Simulation summary

crystal  symmetry  case  method  remark  result
Mo2SSe2Te  Pm  +1% isotropic strain within the (001) plane  LDA  -  mean atomic volume 20.2 Å³/atom
Sc6AlGaSi4  C2/m  -1.6% biaxial strain in the (001) plane  PET-OMAD-S (machine-learned potential)  -  E_strain 7.253 meV atom⁻¹; avg. in-plane stress (+ = tension) -4.090 GPa
CaMnBr4Cl2  C2  -  rVV10  -  electron effective mass 0.82 mₑ
potassium copper sulfide KCu4S3  P4/mmm  -  HISS  doubtful: the average over energy may be far from the value at the Fermi level itself, and can even change the other way  D(E) averaged from about 0.2 eV below to about 0.2 eV above E_F 0.329 states/eV per atom